an O vacancy near the interface of orthorhombic Hf0.5Zr0.5O2(100) on amorphous Al2O3, 2.3 Å into the amorphous Al2O3 from interface 1, at a site bonded to 3 Al
functional: DFT-HSE06
remark: one site in one model
net spin magnetic moment in charge state +2: 0.00 μ_B
shortest Al-Al distance across the vacancy in charge state +2: 3.18 angstrom